Simulation summary

PBEsol gives tetragonal AgPdSn₂ (P4/mmm) a DOS near E_F (about ±0.2 eV) of 0.394 states/eV per atom, a Fermi velocity averaged over the Fermi surface of 8.190 10⁵ m/s, an elastic stiffness coefficient c11 of 102.1 GPa, an elastic stiffness coefficient c12 of 70.49 GPa, an elastic stiffness coefficient c13 of 84.93 GPa and an elastic stiffness coefficient c33 of 98.52 GPa. r2SCAN gives rhombohedral CsBrF₂ (R-3m) (remark: doubtful) a direction-averaged hole mass m_h (harmonic mean) of 3.554 m_0. PET-OMat-S+D3(BJ) (machine-learned potential) gives monoclinic CdHg₅Se₂Te₄ (Cm) (P = 2 GPa) a volume of 31.7 Å3/atom. r2SCAN predicts that rhombohedral CdCN₂ (R-3m) ((0001)-plane biaxial strain: +0.5%) has a lattice strain Δd/d_0 of the (0001) planes of -0.303 %. MN15 predicts that SrAl2Te4 (P4/nbm) (-3% biaxial strain in the (110) plane, other dimensions held) has a theoretical E_g of 3.32 eV. HSE06 predicts that tetragonal La₂Pd₂O₅ (P4₂/m) (+4.5% shear deformation between [001] and [110]) has a theoretical E_g of 2.86 eV. PBEsol gives rhombohedral Ag₆Au₂TeSe₃ (R3) a DOS near E_F (about ±0.4 eV) of 0.082 states/eV per atom, a modulus of rigidity (Hill average) of 11.18 GPa, an E_VRH of 31.75 GPa, an ω_max(Γ) of the simulation cell of 212.3 cm^-1, an energy of mixing ΔE_mix (reference states: Ag₃AuSe₂ and Ag₃AuTe₂, both in space group R32) of 0.939 meV/atom and a VRH Poisson's ratio of 0.420. optB88-vdW gives CsLi2BiBr6 (R-3) a volume of 35.2 Å3/atom. HSE06 predicts that rhombohedral SrAl₂Zn₂Ga₂ (R-3m) (remark: doubtful: it includes the strain energy of another functional's geometry) has an E_form of -0.17 eV atom⁻¹. PBEsol gives chalcopyrite CdGeP₂ ((001)-plane biaxial strain: +1%) a lowest optical-branch frequency at the BZ center (negative for an imaginary mode) of 60.62 cm^-1. SevenNet-0 (machine-learned potential) gives orthorhombic Sc₂SiAl (Pmma) (remark: doubtful: it relaxed to a cell whose proportions differ from the given one's by over 8%; without LO-TO splitting) a highest optical phonon frequency at Γ of 266 cm^-1. HSE06 gives tetragonal Ti₂CoH₂ (I4/mmm) a DOS near E_F (about ±0.2 eV) of 0.318 states/eV per atom, a spin polarisation near the Fermi level of 54.40 % and a largest single-site spin moment (m_max) of 1.778 Bohr magnetons. PBEsol gives rhombohedral La₆BiS₁₂ (R-3) (remark: doubtful) a DOS near E_F (about ±0.4 eV) of 0.265 states/eV per atom. PBEsol+DMFT predicts that trigonal HfV₂S₄Se₂ (P-3m1) (constrained to the HfZr₂S₄Se₂ lattice) has a maximum long-time d-shell magnetic moment in the paramagnetic phase of 1.265 Bohr magnetons, a maximum instantaneous local moment of a d shell of 2.057 Bohr magnetons and a quasiparticle mass renormalisation of 2.310. r²SCAN+rVV10 gives monoclinic AlInSi₂O₇ (C2) an electron effective mass m* of 0.45 m_0. DD-r²SCANH predicts that rhombohedral Ba₃Sc₄O₉ (R-3) (biaxially strained by +4.5% in the (11-20) plane, cell otherwise fixed) has a theoretical E_g of 5.64 eV.